Q: What does r2SCAN give for the (110) surface of V4MoPt5 (P4/mmm) (3.8 Å film)?
A: The work function φ is 4.71 eV.

Q: What does SevenNet-l3i5 (machine-learned potential) give for a (110) slab of Cu4Pt (#139) (7.7 Å thick film)?
A: The surface energy is 1.65 J m-2.

Task: estimate the MS0 result for a (110) slab of AlAg2Pd2 (#139) (4.1 Å thick film) (remark: doubtful: it includes the strain energy of another functional's geometry).
Answer: surface energy 1.34 J m-2

Task: estimate the r2SCAN+D3(BJ)-ATM result for InPd2BaGe (#129).
Answer: formation enthalpy -0.71 eV per atom

Task: estimate the HSE06 result for MgLa4Ba (#123).
Answer: theoretical energy gap 0.00 eV

Task: estimate the LDA result for Au substituting for Ga in spinel ZnGa2O4 (Fd-3m) (12.5% Au) (remark: doubtful: the moment doesn't fit the electron count, so bands are partly filled on this k-mesh).
Answer: net magnetic moment of the simulation cell (spin only) 1.333 μ_B and largest on-site spin moment 0.557 μ_B

Q: What does PET-OMat-S (machine-learned potential) give for Ni2PtCo3 (#156)?
A: The min. optical phonon freq. at Γ (imag. as negative) is 61.10 1/cm.

Q: What does PBEsol give for LaScZn2 (P4/mmm)?
A: The theoretical energy gap is 0.00 eV.